We ran r²SCAN + T-matrix and Boltzmann transport on an interstitial F atom (F_i) in beta-Ga2O3 (charge state -1, free-carrier scattering neglected, defect concentration 1 × 10²⁰ cm⁻³, T = 300 K, RTA) (remark: this method missed its lab check on dopants that give free carriers; the defect's scattering is probably a little low) and found that its phonon frequency (below which 50% of the heat is carried) is 2.1 THz and its phonon mean free path (below which 50% of the heat is carried) is 89 nm.
When a surface Ru atom (bonded to H, O and 9 Ru; 1.1 Å below the adsorbate-free surface's top heavy atom; one of 2 alike) beside reacted SiHCl3 (split into Cl2Si (on O and Ru), H (on Ru) and Cl (on Ru)) on Ru(0001) slab with an ordered (2×2) overlayer of O adatoms in threefold hcp positions (¼ monolayer) (adsorbate coverage of 0.99 per nm²) is calculated with r²SCAN on r²SCAN+rVV10 geometries (remark: other products may be lower), the Bader charge of Ru (ground state) is 0.28 e and the Bader charge of Ru (with the core hole, counting its charge) is -0.04 e.
We ran r²SCAN-D4//ωB97X-D3(BJ) on the gas-phase ligand exchange WH2Cp2 + AlH3 → WH3Cp + AlH2Cp (remark: not checked against measurements; strong spin-orbit coupling is left out) and found that its transition-state enthalpy at 298 K (relative to the separated reactants, triplet path, step 1 of 2) is 56.3 kJ/mol.
We ran LDA on wurtzite AlN with 8.33% Be and 8.33% Hf on the cation sublattice (0 GPa, Al40Be4Hf4N48 quasirandom supercell, single configuration, one polar domain) (remark: not checked against measurements) and found that its piezoelectric constant e33 is 2.17 C/m², its piezoelectric constant e31 is -0.73 C/m², its piezoelectric constant e15 is -0.32 C/m² and its piezoelectric constant e31,f of a clamped film is -1.65 C/m².
When an O vacancy near the interface of orthorhombic HfO2(100) on amorphous SiO2 (0.7 Å into the orthorhombic HfO2 from interface 1, total charge 0, reaction: among the atoms of the O vacancy + H2, a step that breaks O-Si and forms Hf-O and Hf-H) is calculated with HISS (remark: one path at one site in one model; a more direct path may be much lower; a doubtful saddle; no saddle lies above both ends; not checked against measurements), the reverse barrier is 1.26 eV.
When a free-standing 0.54 nm thick (100) film of Cu in Fm-3m (3 atomic layers) is calculated with RPBE on rescaled r²SCAN geometries (remark: not checked against measurements), the excess energy over the bulk crystal (0 K) is 0.347 eV/atom and the excess energy per nominal surface area (0 K) is 1.23 J/m².
We ran r²SCAN+rVV10 with HSE06 band edges on an interstitial W atom (W_i) in trigonal Te (remark: a lower state may be missing; a charge may not be stable; this method missed its lab check) and found that its highest stable charge is 3 e and its lowest stable charge is -1 e.
We ran r²SCAN on an O atom (bonded to 1 In, 1 Ga and 2 Zn; 3.77 Å from the defect) at an O vacancy holding one H (charge -1; as H on metal; the missing O was bonded to 2 In and 2 Ga; nearest metals Ga at 1.8 Å, Ga at 2.3 Å, In at 2.5 Å, Zn at 3.4 Å and In at 3.5 Å) in amorphous InGaZnO4 generated with a cooling rate of 270 K/ps (remark: such values missed their lab check; a learned potential made the glass; the structure isn't a minimum in HSE06; it may ionize in a larger cell; metals trap two of the electrons, and in HSE06 such forms are almost never as stable as charge +1; includes a lasting rearrangement of the glass; the sign means little, as η is near 1) and found that its quadrupole coupling C_Q of ¹⁷O is 2.14 MHz and its field-gradient asymmetry η is 0.97.
We ran CCSD(T)//ωB97X-D3(BJ) on the gas-phase dissociative ionization e⁻ + NMe3 → NMe2⁺ + CH3 + 2 e⁻ (parent molecule: trimethylamine) (remark: a ground state's spin is unsure; the ion is taken intact, though it has a lower isomer) and found that its thermochemical threshold energy at 0 K is 12.24 eV.
We ran r²SCAN on a freestanding NW (wire axis ∥ [100], D = 1 nm) of cubic Ir in Fm-3m, No. 225 (periodic cell of 21 atoms, current parallel to the wire, at 300 K) (remark: not checked against measurements) and found that its ballistic conductance is 8.78 G₀, its ballistic conductance per cross-sectional area is 0.873 ×10¹⁵ S/m², its ratio to the bulk's ballistic conductance per area is 0.431 and its ratio to the bulk's conductivity (at the same constant relaxation time) is 0.204.
When the isolated neutral Al–Ca diatomic system (lowest state found, referenced to the free atoms) is calculated with scalar-relativistic r²SCAN (remark: not checked against measurements), the interaction energy (0.15 Å apart) is 9319.2 eV, the interaction energy (0.2 Å apart) is 5355.9 eV, the interaction energy (0.25 Å apart) is 3367.3 eV, the interaction energy (0.3 Å apart) is 2289.6 eV, the interaction energy (0.35 Å apart) is 1652.5 eV and the interaction energy (0.4 Å apart) is 1183.3 eV.
When interstitial oxygen within the layer of free-standing single-layer 2H-MoTe2 is calculated with dielectric-dependent range-separated hybrid r²SCAN (remark: the defect holds the carrier little better than the perfect sheet does; a charge is only barely stable; such values missed their lab check), the transition level above valence band (0/-1) is 1.75 eV, the transition level below conduction band (0/-1) is 0.15 eV and the transition level relative to the vacuum level (0/-1) is -3.65 eV.
We ran r²SCAN+rVV10 on a free-standing (001) slab of polar orthorhombic (Pca21) Hf0.5Zr0.5O2 with 6 cation layers (alternating hafnium and zirconium planes, polar c axis, lattice relaxed in the film plane, areas taken as cut, both faces bare and named by the polarization as cut) (remark: not checked against measurements; the film left that phase as it relaxed, and what it became depends on the search) and found that its mean bond length of O bound to 2 cations (at the polarization's positive face) is 1.98 Å, its mean Bader charge of O bound to 2 cations (at the polarization's positive face) is -1.24 e, its mean bond length of O bound to 4 cations (at the polarization's positive face) is 2.22 Å and its mean Bader charge of O bound to 4 cations (at the polarization's positive face) is -1.37 e.
When the gas-phase ligand exchange Ru(dmpd)2 + Al(CH3)3 → Ru(dmpd)(CH3) + Al(dmpd)(CH3)2 (dmpd: 2,4-dimethylpentadienyl) is calculated with transition-state theory with Eckart tunneling on r²SCAN-D4//ωB97X-D3(BJ) (remark: not checked against measurements; in ωB97M-V at 300 °C it's limited by the products' separation, so only an upper bound), the log10 of the rate constant in cm³ molecule⁻¹ s⁻¹ (100 °C, high-pressure limit) is -36.7, the log10 of the rate constant in cm³ molecule⁻¹ s⁻¹ (200 °C, high-pressure limit) is -30.3, the log10 of the rate constant in cm³ molecule⁻¹ s⁻¹ (300 °C, high-pressure limit) is -26.2 and the log10 of the rate constant in cm³ molecule⁻¹ s⁻¹ (400 °C, high-pressure limit) is -23.2.
We ran r²SCAN on cubic intermetallic NiAl in Pm-3m, No. 221 ([001] shear on (110) at fixed hydrostatic p = 8 GPa, other σ_ij relaxed, σ and ε taken with respect to the unsheared state at p) (remark: past the first instability in r2SCAN) and found that its stiffness of the softest long-wavelength acoustic wave (at 21% shear strain) is -6.9 GPa.
When vacancy-compensated Eu-doped Hf0.5Zr0.5O2 (monoclinic, P21/c) with 6.25% Eu on cation sites and 1.56% vacancies on O sites (zero stress, one Hf15Zr15Eu2O63 special quasirandom structure (SQS)) is calculated with LDA (remark: not checked against measurements), the shortest edge of the pseudocubic cell is 5.095 Å, the middle edge of the pseudocubic cell is 5.181 Å and the longest edge of the pseudocubic cell is 5.248 Å.